Calculated properties

formula  space group  case  theory  remark  result
3-hexyne adsorbed on Co(0001), with a full layer of H in fcc hollows  -  coverage 1.19 per nm², reacted: C6H12 (with H2 from the surface, unbound)  vdW-DF2  not checked against measurements; other products may be lower  energy of reactive adsorption from the gas phase, negative for exothermic adsorption -1.84 eV
4H-silicon carbide  -  silicon–carbon divacancy, 4H polytype, charge -3, spin 1/2, on the hexagonal site of C and the quasi-cubic site of Si, about Cs symmetry, nucleus: Si with 4 C at 1.87 to 1.89 Å, 3.03 Å from the atom with the most spin  DFT-HSE06  -  net unpaired spin inside the atomic Voronoi polyhedron 0.018 electrons; atomic s spin population ρs (PAW sphere) 0.003 electrons; spin-up minus spin-down p occupation in the atom's PAW sphere 0.004 electrons; integrated d spin density inside the atomic PAW sphere 0.004 electrons
splitting of surface-bound PO into adsorbed oxygen and phosphorus atoms on Al/Co-terminated CoAl(110)  -  -  rev-vdW-DF2  this method missed its lab check  activation barrier relative to the adsorbed reactant 0.18 eV
reaction CCHCHCHC* → CHCHCHC* + C* on Ni/Si-terminated NiSi(010) (axes b < a < c)  -  -  harmonic transition-state theory on optB88-vdW//rev-vdW-DF2  the same calculation in rev-vdW-DF2 missed its lab check on barriers; the surface itself rearranges  base-10 logarithm of the forward reaction rate constant in s⁻¹ at 200 °C -2.3; base-10 logarithm of the forward reaction rate constant in s⁻¹ at 300 °C 0.4; base-10 logarithm of the forward reaction rate constant in s⁻¹ at 400 °C 2.4; log10 kb (s⁻¹ per site, unit coverages) at 300 °C -2.3
decomposition of surface-bound HCOO to surface-bound HCO and oxygen adatom on Rh(111)  -  -  harmonic transition-state theory on r²SCAN+rVV10//rev-vdW-DF2  the same calculation in rev-vdW-DF2 missed its lab check on barriers; the slab's lower magnetic state isn't used  base-10 logarithm of the forward reaction rate constant in s⁻¹ at 200 °C 0.5; base-10 logarithm of the forward reaction rate constant in s⁻¹ at 300 °C 2.6; base-10 logarithm of the forward reaction rate constant in s⁻¹ at 400 °C 4.1; log10 kb (s⁻¹ per site, unit coverages) at 300 °C 4.8
NH3* + I* → NH2* + HI* on the N-terminated ε-TaN(10-11) surface  -  -  r²SCAN+rVV10//rev-vdW-DF2  not checked against measurements  reaction energy with each species adsorbed separately 1.41 eV
TiHCl2⁺ → H⁺ + TiCl2 in the gas phase  -  -  ωB97M-V//ωB97X-D3(BJ)  not checked against measurements; a ground state's spin is unsure  0 K dissociation energy 7.04 eV
amorphous In-Ga-Zn oxide (In:Ga:Zn = 1:3:2)  -  O atom (bonded to 2 Ga and 1 Zn at 1.83 to 1.94 Å), defect-free, quenched sample 7  r²SCAN with semicore states  such values missed their lab check; a learned potential made the glass  ¹⁷O QCC (C_Q) 5.69 MHz
wurtzite gallium nitride  -  substitutional Li impurity at the Ga site, charge 0, spin 1, about Cs symmetry, nucleus: N with 3 Ga at 1.95 Å and 1 Li at 2.33 Å, with the most spin, mean of 2 alike  DD-PBE0 on HSE06 geometries  -  isotropic part of the nitrogen-14 hyperfine tensor 11.7 MHz; ¹⁴N anisotropic hyperfine constant b (A∥ = a + 2b) 16.6 MHz; CQ(¹⁴N) 3.88 MHz; net unpaired spin inside the atomic Voronoi polyhedron 0.714 electrons
SiCl4 on bare, buckled-dimer Si0.5Ge0.5(100) with p(2×2) periodicity  -  intact molecule, surface coverage 0.82 nm^-2  HSE06-D3//r²SCAN+rVV10  the same calculation in r2SCAN+rVV10 missed its lab check; one random arrangement of the alloy; at best metastable, as a reacted form is lower in r2SCAN+rVV10  Ead (negative values indicate attraction to the surface) -0.65 eV
Al  Fm-3m  interstitial O  PBEsol + defect scattering theory  -  residual resistivity increase per at.% of defects, dilute limit 3.03 μΩ cm per at.%
β-ZrF4(100) with one ZrF4 adunit  -  reaction Zr* + F* + HCl(g) → ZrCl* + HF(g) at the added Zr atom (originally bonded to 6 F), 1.54 nm² surface cell  r²SCAN+rVV10  not checked against measurements  energy change on ligand uptake 0.27 eV
amorphous In-Zn oxide (In:Zn = 2:1)  -  O atom (bonded to 1 In and 3 Zn; 3.89 Å from the defect) at an O vacancy (charge +2; the missing O was bonded to 1 In and 3 Zn; nearest metals Zn at 2.0 Å, Zn at 2.0 Å, Zn at 2.3 Å, In at 2.7 Å and In at 3.3 Å)  DFT-r2SCAN  such values missed their lab check; a learned potential made the glass  ¹⁷O QCC (C_Q) -1.10 MHz; ηQ 0.68
YAG garnet  -  W interstitial defect  r²SCAN with HSE06 band edges  a lower state may be missing; spin-orbit coupling matters here, and is left out; less sure for a partly filled d or f shell; an unsure finite-size correction; the host's gap may be too narrow  charge-state transition level (6+/5+) referenced to the VBM 1.38 eV; charge-state transition level (6+/5+) under the CBM 4.87 eV; charge-state transition level (5+/4+) referenced to the VBM 1.98 eV; charge-state transition level (5+/4+) under the CBM 4.28 eV; charge-state transition level (4+/3+) referenced to the VBM 3.26 eV; charge-state transition level (4+/3+) under the CBM 3.00 eV
cleavage of the Si–O bond by HF in water for the Si(OH)3-OSi(OSiH3)3 cluster model of SiO2  -  with 3 extra explicit water molecules and 1 M etchant, via an associative route  ωB97M-V/SMD//B3LYP-D4  this method missed its lab check  ΔG‡(25 °C, largest rise from reactants or any earlier minimum) 59.5 kJ/mol; common logarithm of the transition-state theory (TST) rate per bond per second in 1 molar etchant at 25 °C 2.4; log k2 (Eyring, per bond, k2 in M⁻¹ s⁻¹, 25 °C, infinite dilution) 2.4
amorphous Si2N2O slab bearing NH2 (1.7 nm⁻²), OH (3.4 nm⁻²) and NH (3.4 nm⁻²)  -  reaction N-H* + SnCl4 → N-SnCl3* + HCl, 1.18 nm² supercell  rev-vdW-DF2//r²SCAN+rVV10  r2SCAN+rVV10 missed its lab check on barriers; a higher saddle may lie on the way; its edge-sharing tetrahedra may be unusually reactive; one patch of a glass that a learned potential made; the slab has a lower form  Ea from the adsorbed state 0.83 eV; saddle-point energy relative to the isolated reactants -0.27 eV